DFT results

Calculations on ZnGa<sub>2</sub>GeN<sub>4</sub> (No. 121) (+4.5% isotropic strain within the (001) plane) with r²SCAN (remark: doubtful: two programs disagree under PBEsol) yield a lattice thermal conductivity along the c axis at 300 K of 57.02 W/(m K). Calculations on TiNb<sub>2</sub>Mo<sub>3</sub> (No. 35) (+3.6% isotropic strain within the (100) plane) with r²SCAN yield a volume of 17.2 Å³ per atom. With MS2, we obtain for YPt<sub>2</sub>Ga<sub>3</sub> (No. 191) (remark: doubtful: it includes the strain energy of another functional's geometry) a formation energy of -0.86 eV per atom. With HSE, we obtain for CoPt<sub>4</sub>Ni (No. 123) a volume of 14.3 Å³ per atom. Calculations on BiInSb2S6 (R3m) with rVV10 yield a lowest optical phonon at the zone centre (negative if imaginary) of 20.33 cm⁻¹. Calculations on MgInZn<sub>2</sub> (No. 65) with GGA-PBEsol yield a bulk modulus of 56 GPa. With r²SCAN, we obtain for CdHgZnTe<sub>3</sub> (No. 44) a hole mass (harmonic mean over directions) of 0.143 m_e. With r²SCAN, we obtain for Ba3S2Te (P-3m1) a formation energy of -2.30 eV per atom.